Calculated properties

hexagonal KMo₆S₆ (space group P6̄) / r2SCAN+rVV10 / net magnetic moment μ 0.00 μ_B/atom
cubic Cs₂IrInH₆ (space group Fm3̄m) / r2SCAN+rVV10 / net magnetic moment μ 0.00 μ_B/atom
monoclinic Rb₂Be₂O₃ (space group P2₁/c) / r2SCAN+rVV10 / net magnetic moment μ 0.00 μ_B/atom
cubic Li₂NiAl (space group F4̄3m) / PBEsol / net magnetic moment μ 0.00 μ_B/atom
CaBiI (space group P21/m) / optB88-vdW / net magnetic moment μ 0.00 μ_B/atom
monoclinic Ca₂BN₂(N₃) (space group C2/m) / r2SCAN / net magnetic moment μ 0.00 μ_B/atom
KPdH4 (space group Cmmm) / r2SCAN+rVV10 / net magnetic moment μ 0.00 μ_B/atom
orthorhombic CaLa₂Bi₃ (space group Immm) / r2SCAN+rVV10 / net magnetic moment μ 0.00 μ_B/atom
tetragonal LuZrO₃Cl (space group P4/nmm) / optB86b-vdW / net magnetic moment μ 0.00 μ_B/atom
cubic RbBH4 (space group F-43m) / r2SCAN / net magnetic moment μ 0.00 μ_B/atom
orthorhombic Lu₂FeN₃ (space group Immm) / r2SCAN / net magnetic moment μ 0.00 μ_B/atom
monoclinic Sc₂GaO₃(BO₃) (space group P2₁/m) / r2SCAN / net magnetic moment μ 0.00 μ_B/atom